Calculated properties

At the r²SCAN+rVV10 level, K2Ni2Te2F (I4/mmm) shows a calculated band gap E_g of 0.00 eV.